* tetragonal Ba₂CaMg [P4/mmm]: r2SCAN bulk elastic modulus 14 GPa
* orthorhombic Ni₂Rh₃V₃ [Pmmm]: r2SCAN bulk elastic modulus 238 GPa
* UCo3B2 [P6/mmm]: r2SCAN bulk elastic modulus 241 GPa
* triclinic Ir₂NiRh₆ [P1̄]: r2SCAN bulk elastic modulus 285 GPa